## t-zirconia, interstitial W atom
r²SCAN results
remark: this charge state isn't settled
r_min(W–O), charge state q = +6: 1.86 angstrom
r_min(W–O), charge state q = +5: 1.96 angstrom
r_min(W–O), charge state q = +2: 2.12 angstrom

## HZO in P-1, W incorporated on the Zr sublattice, chemically ordered alloy
HSE06 results
r_min(W–O), charge state q = -1: 2.04 angstrom
Δr(W) from the lattice site, q = -1: 0.11 angstrom